Computed values

According to DFT-LDA, SnGeP2 (I-42d) (remark: without LO-TO splitting) has a highest zone-center phonon frequency of 347 cm⁻¹.